Simulation summary

| Compound | Space group | Theory | Remark | Result |
|---|---|---|---|---|
| LiNdMg₄Pt₃ | Amm2 | DFT (PBEsol) | - | crystal density 8.17 g/cm³; D(E_F) 0.41 per eV per atom |
| Ag₂SiF₆ (silver hexafluorosilicate) | P-3m1 | HSE06 hybrid DFT | - | calculated smallest valence-to-conduction band separation at the same k-point 4.70 eV |
| ZrVF6 | Fm-3m | HSE06 hybrid DFT | - | calculated smallest valence-to-conduction band separation at the same k-point 3.27 eV |
| TcMn₆Ir₆ | Cmcm | r2SCAN meta-GGA | - | E_form -0.32 eV atom⁻¹ |
| BiPd₆Te₃ | C2/m | r2SCAN meta-GGA | - | rigidity modulus 24 GPa; Young modulus 67 GPa |
| Na₂Ag₂F₉ | C2/m | r2SCAN meta-GGA | - | crystal density 4.35 g/cm³; energy above the lowest-energy combination of other phases 64 meV/atom; energy of cohesion 2.90 eV atom⁻¹ |
| Rb₃Mn₂Pd₂F₁₂ | Cm | r2SCAN+U | - | net spin moment 0.47 μB per atom |
| GdOsC₂ | Amm2 | r2SCAN+rVV10 | the magnetic order is undecided | net spin moment 0.00 μB per atom |
| Ra2YNbO6 | Fm-3m | r2SCANh | - | average volume per atom 15.5 Å³ per atom |
| CsKCoO₃ | P2₁/m | r2SCANh | - | average volume per atom 19.9 Å³ per atom |
| KAgCdTe₂ | I-4m2 | DFT (PBEsol) | - | average volume per atom 29.9 Å³ per atom |
| YMgPt | P-62m | r2SCAN meta-GGA | - | average volume per atom 21.2 Å³ per atom |